Computed values

LaO6ScY2 (R3, No. 146), calcium incorporated on the yttrium sublattice (site 2 of 2), 1 of 6 replaced | MACE-MPA-0 (machine-learned potential) | ΔE_sub 2.4 eV
In3Al2BN6 (P31m) | DFT (PBE) | volume 12 Å³ per atom
AuHfTi3Zn (Cm, No. 8) | PET-OMat-S (machine-learned potential) | enthalpy of formation -0.3 eV/atom
GeNNa (11-20) surface (P63mc, No. 186), slab thickness = 6.2 Å | PBE+D3 | theoretical Eg (direct) 0.864 eV